Calculated properties

## Pb2CdO2Cl2 in C2/m, (20-3) surface, ending in Cl over O
r2SCAN+rVV10 results
directionally averaged tensile surface stress: 0.2 N/m

## Pd3(AsO4)2 (1 1 -1) surface in P-1, O-terminated, with O and As beneath
r²SCAN results
energy of the lowest unoccupied surface state below the CBM: 0.87 eV
directionally averaged tensile surface stress: 0.2 N/m

## SbN2F5 (0 1 1) surface in Immm, N-terminated, with N beneath, from the bulk band edges
HSE results
ionization energy: 11.89 eV

## bixbyite scandium oxide in Ia-3, vacancy-assisted diffusion of substitutional chlorine on oxygen sites, charge state +3
HSE results
barrier to long-range migration in three dimensions: 2.05 eV
highest saddle-point energy for solute jumps: 2.08 eV

## ScMgAu2Si2 in P-6m2, (10-11) surface, ending in half a plane of Au over Sc
r²SCAN results
workfunction: 3.49 eV

## Sr2PtZn in R3m
r2SCAN+rVV10 results
strain ε of the layer when freed from the bulk: 0.6 %
center-to-center distance between adjacent layers in the bulk: 7.77 angstrom
shortest distance between atoms in adjacent layers: 4.56 angstrom

## ordered Ba1.5Ca0.5Si (1 1 0) surface in Ibam, terminated by a half-occupied layer of Ba, with Ba beneath
r²SCAN results
displacement of surface barium atoms away from the middle of the slab: -0.12 angstrom

## cadmium silicon phosphide (CdSiP2) in I-42d, antisite phosphorus on the silicon sublattice
HSE results
remark: further charges may be stable
(+1/−1) thermodynamic transition level above the valence band edge: 1.85 eV
(+1/−1) thermodynamic transition level below the conduction band edge: 0.17 eV

## BaMnBiF in P4/nmm, (103) surface, ending in Ba over MnBiF
r2SCAN+rVV10 results
directionally averaged tensile surface stress: 0.0 N/m

## alpha-quartz SiO2 in P3221, Mg on Si's site next to interstitial K
r²SCAN results
remark: the host may rearrange around Mg_Si–K_i(+1); Mg_Si–K_i(+1) may not be converged; the host may rearrange around Mg_Si(0)
binding energy Eb (energy released on pairing) for Mg_Si⁰ + K_i⁺¹ ⇌ (Mg_Si-K_i)⁺¹: 1.53 eV

## CdInPSe in R3m, Dy on Cd's site, in the growth that favours it most
r2SCAN+rVV10 with HSE06 band edges results
ΔEf(q = +1) with the Fermi energy at the VBM: 0.21 eV
ΔEf(q = 0) with the Fermi energy at the VBM: 1.56 eV

## α-quartz germanium dioxide in P3121, yttrium replacing germanium
HSE results
remark: Y_Ge can rearrange into a lower defect
acceptor ionization energy (0/−1): 1.75 eV
(0/−1) thermodynamic transition level below the conduction band edge: 3.72 eV

## hexagonal La2O3 in P-3m1, N on O's site next to Sr on La's site
PBE0 results
remark: the host may rearrange around N_O–Sr_La(+1)
(+1/−1) thermodynamic transition level above the valence band edge: 2.54 eV

## Ca5Ge3O11 in P-1, Pm on Ca's site, site 2i at 0.29 0.7 0.0
r2SCAN with HSE06 band edges results
remark: further charges may be stable; 4f levels left out
(+1/−1) thermodynamic transition level above the valence band edge: 4.03 eV
(+1/−1) thermodynamic transition level below the conduction band edge: 1.16 eV

## Sr2CaSbN (0 0 1) surface in P4/mmm, terminated by a half-occupied layer of Sr2N, with CaSb beneath, from the bulk band edges
r2SCAN+rVV10 results
CBM depth below vacuum: 1.53 eV

## 1T-HfS2 in P-3m1, Dy on Hf's site, in the growth that favours it most
r2SCAN+rVV10 with HSE06 band edges results
ΔEf(q = 0) with the Fermi energy at the VBM: 1.81 eV
ΔEf(q = -1) with the Fermi energy at the VBM: 1.84 eV